Simulation summary

| formula | space group | case | theory | remark | result |
|---|---|---|---|---|---|
| La6SbTe3S2 | C2/m | - | WC | - | density of states N(E) averaged over approximately E_F ± 0.4 eV 0.538 states/eV per atom |
| TiNbMo2 | Fm-3m | neutral missing niobium atom (v_Nb), supercell size: 32 atoms | r²SCAN | - | density of states N(E) averaged over approximately E_F ± 0.4 eV 1.001 states/eV per atom |
| V3Co7 | C2/m | - | MACE-MPA-0 (machine-learned potential) | - | Hill-averaged shear modulus G_H 100.6 GPa; isotropic Young's modulus in the Voigt–Reuss–Hill (VRH) scheme 260.4 GPa; Poisson's ratio from the Hill-averaged bulk and shear moduli 0.295; longitudinal sound velocity v_l (polycrystalline) 6.402 km s⁻¹; transverse wave speed c_T in a polycrystalline solid 3.453 km s⁻¹; Debye temperature from elastic wave velocities 513.9 K |
| K3H2GeNO3 | P-1 | silicon incorporated on the germanium sublattice (Si_Ge), site fraction 1/4 | PBEsol | - | energy of substitution -3.20 eV |
| LaAu4Ga3 | P4/mmm | cadmium incorporated on the gallium sublattice (Cd_Ga) (5-fold site), site fraction 1/12 | r²SCAN | - | density of states N(E) averaged over approximately E_F ± 0.4 eV 0.414 states/eV per atom |
| Ir7SbSi10 | Pm | middle dopant pair | SCAN+rVV10 | - | density of states N(E) averaged over approximately E_F ± 0.4 eV 0.194 states/eV per atom |
| SrCd2Ge2 | I4/mmm | aluminum incorporated on the germanium sublattice (Al_Ge), site fraction 1/10 | PBEsol | - | density of states N(E) averaged over approximately E_F ± 0.4 eV 0.338 states/eV per atom |
| Cs4KH5 | - | film with its surfaces parallel to the (11-20) planes, thickness ≈ 9 Å, indices referred to the ordered cell, Rb substituted for the outermost Cs | HSE06 | - | theoretical lowest direct band-gap energy E_dir 3.133 eV |
| Cd2MnNbO6 | C2 | - | HSE06 | not the ground state | average volume per atom 11.7 A^3/atom |
| Y2C3N6 | P-1 | Au substituting for Y, 1 in 6 | WC | doubtful: it includes the strain energy of another functional's geometry | energy of substitution 9.58 eV |
| Ga7AlTe3Se5 | P3m1 | Br substituting for Se (site 2 of 5), 1 in 15 | vdW-DF2 | doubtful | cell spin magnetic moment 0.468 Bohr magnetons; maximum local spin moment 0.020 Bohr magnetons |
| In6As5Sb | C2 | neutral antisite antimony on the indium sublattice (Sb_In) (site 2 of 3), supercell size: 36 atoms | HSE06 | - | theoretical energy of the lowest unoccupied state relative to the highest occupied state 0.000 eV |